crystal & space group & case & theory & remark & result \\
\hline
KSO4 & #2 & P-on-O substitution (site 4 of 4), 1 of 16 replaced & r2SCAN meta-GGA & - & total spin moment per cell 1 Bohr magnetons; largest atomic spin magnetic moment 0.204 Bohr magnetons \\
Bi2Si3O9 & P63/m & Ag substituting for Bi, 1 in 4 & r²SCAN+D3(BJ)-ATM & - & total spin moment per cell 2 Bohr magnetons; largest atomic spin magnetic moment 0.689 Bohr magnetons \\
A-type Gd2O3 & - & Er-on-Gd substitution, 1 of 12 replaced & GGA-PBEsol & - & total spin moment per cell 80 Bohr magnetons; largest atomic spin magnetic moment 6.759 Bohr magnetons \\
wolframite-type MgMoO4 & - & Pd-on-Mg substitution, 1 of 4 replaced & OFR2 & - & total spin moment per cell 2 Bohr magnetons; largest atomic spin magnetic moment 1.180 Bohr magnetons \\
BaSr2ZnF8 & #10 & neutral Sr vacancy, supercell size: 36 atoms & r2SCAN meta-GGA & - & total spin moment per cell 2 Bohr magnetons; largest atomic spin magnetic moment 0.173 Bohr magnetons \\
alpha-SrSiO3 & C2/c & Sb substituting for Si (site 2 of 2), 1 in 6 & rSCAN & - & total spin moment per cell 1 Bohr magnetons; largest atomic spin magnetic moment 0.268 Bohr magnetons \\
ZrNbO4F & #17 & La-on-Zr substitution, 1 of 4 replaced & r2SCAN meta-GGA & - & total spin moment per cell 1 Bohr magnetons; largest atomic spin magnetic moment 0.130 Bohr magnetons \\
KBr3 & R-3m & neutral Br vacancy (4-fold site), 32-atom cell & DFT-LDA & - & total spin moment per cell 1 Bohr magnetons; largest atomic spin magnetic moment 0.470 Bohr magnetons \\
BaGa2Se4 & #66 & P-on-Se substitution (site 1 of 2), 1 of 16 replaced & GGA-PBEsol & doubtful: the moment doesn't fit the electron count, so bands are partly filled on this k-mesh & total spin moment per cell 0.857 Bohr magnetons; largest atomic spin magnetic moment 0.322 Bohr magnetons \\
NaCuZr2F11 & #2 & neutral F vacancy (site 1 of 6), supercell size: 30 atoms & GGA-PBEsol & doubtful & total spin moment per cell 0.289 Bohr magnetons; largest atomic spin magnetic moment 0.531 Bohr magnetons \\
Pt2AgS3 & #164 & neutral Pt antisite on the Ag site, supercell size: 36 atoms & HSE12 & - & total spin moment per cell 3 Bohr magnetons; largest atomic spin magnetic moment 0.869 Bohr magnetons \\
WMo2VTe8 & P3m1 & neutral Te vacancy (site 4 of 8), 36-atom cell & r2SCAN meta-GGA & - & total spin moment per cell 5.061 Bohr magnetons; largest atomic spin magnetic moment 1.260 Bohr magnetons \\
CaSc2O4 & #141 & P-on-O substitution, 1 of 16 replaced & DFT-LDA & - & total spin moment per cell 1 Bohr magnetons; largest atomic spin magnetic moment 0.417 Bohr magnetons \\
Pb3SnSe4 & #65 & Bi-on-Pb substitution (site 2 of 2), doped with 16.7% bismuth & DFT-LDA & doubtful & total spin moment per cell 0.000 Bohr magnetons; largest atomic spin magnetic moment 0.000 Bohr magnetons \\
hexagonal perovskite Ba5Nb4O15 & - & Sn-on-Nb substitution (6-fold site), 1 of 4 replaced & r2SCAN meta-GGA & - & total spin moment per cell 1.001 Bohr magnetons; largest atomic spin magnetic moment 0.169 Bohr magnetons \\
orthorhombic Bi2SiO5 & #36 & Ga-on-Si substitution, 1 of 4 replaced & GGA-PBEsol & doubtful: the moment doesn't fit the electron count, so bands are partly filled on this k-mesh & total spin moment per cell 0.684 Bohr magnetons; largest atomic spin magnetic moment 0.098 Bohr magnetons \\
InAl3P2As2 & P3m1 & Se substituting for P (next to 1 Al and 3 In), 1 in 18 & r²SCAN+rVV10 & doubtful & total spin moment per cell 0.317 Bohr magnetons; largest atomic spin magnetic moment 0.005 Bohr magnetons \\
YVO3 & Pnma & Cl substituting for O (5-fold site), 1 in 24 & r2SCAN meta-GGA & - & total spin moment per cell 17 Bohr magnetons; largest atomic spin magnetic moment 1.854 Bohr magnetons \\
alpha-cristobalite GeO2 & #92 & Li-on-Ge substitution, 1 of 8 replaced & r2SCAN meta-GGA & - & total spin moment per cell 1 Bohr magnetons; largest atomic spin magnetic moment 0.398 Bohr magnetons \\
HgMnF6 & #148 & neutral Mn vacancy, supercell size: 32 atoms & r2SCAN meta-GGA & doubtful & total spin moment per cell 7 Bohr magnetons \\
CuC2NH2Br & - & Te-on-Br substitution in a sheet, doped with 25% tellurium & MGGAC & doubtful & total spin moment per cell 1 Bohr magnetons \\
RbCrC2O6 & #148 & neutral C vacancy, supercell size: 40 atoms & r2SCAN meta-GGA & - & total spin moment per cell 8 Bohr magnetons; largest atomic spin magnetic moment 2.591 Bohr magnetons \\
Ba3OS2 & P-3m1 & neutral O vacancy, 24-atom cell & GGA-PBEsol & doubtful: the moment doesn't fit the electron count, so bands are partly filled on this k-mesh & total spin moment per cell 1.111 Bohr magnetons; largest atomic spin magnetic moment 0.023 Bohr magnetons \\
Sn2PtS3Se3 & #156 & P-on-Se substitution (site 1 of 3), 1 of 12 replaced & rVV10 & doubtful: it relaxed to a cell whose proportions differ from the given one's by over 8% & total spin moment per cell 0.552 Bohr magnetons; largest atomic spin magnetic moment 0.043 Bohr magnetons \\